DFT results

At the r²SCAN+rVV10 level, a free-standing (111) film of 3 cation layers cut from non-polar orthorhombic (Pbcn) ZrO2 (indexed on a 5.0 × 5.6 × 5.2 Å cell, bare) (remark: not checked against measurements; the Pbcn crystal isn't quite a minimum; it may have no barrier to the lower form; only metastable) shows an average metal–oxygen bond distance for O bonded to 2 cations on the side with the higher vacuum level of 1.99 angstrom, an average net Bader charge of O with 2 cation neighbors at the face with the higher E_vac of -1.26 e, an average metal–oxygen bond distance for O bonded to 3 cations on the side with the higher vacuum level of 2.13 angstrom and an average net Bader charge of O with 3 cation neighbors at the face with the higher E_vac of -1.36 e.